At the DFT-HSE06 level, the (110) surface of SnTiS3Se (Imm2) (slab thickness = 10.1 Å) shows a computed minimum direct energy gap of 1.359 eV.

According to DFT-r2SCAN, Sn substituting for Ga (4-fold site) in Sr2Rh4ZnGa3 (C222) (1 in 9) has a density of states within about 0.4 eV of the Fermi energy of 0.359 states/eV per atom.

At the DFT-PBEsol level, a neutral Ta-on-Nb antisite (Ta_Nb) in ordered Ta0.5Nb0.5W3 (Cmmm) (supercell size: 32 atoms, reference: pure elements) shows an E_form of -0.11 eV.

At the PET-OMat-S (machine-learned potential) level, Bi4Pd5Mg4 (R3m) shows a Voigt–Reuss–Hill shear modulus of 19.53 GPa, a VRH-averaged elastic modulus E of 53.82 GPa, an elastic constant C11 of 103.2 GPa, an elastic constant C12 of 66.28 GPa, an elastic constant C13 of 54.61 GPa and an elastic constant C33 of 105.1 GPa.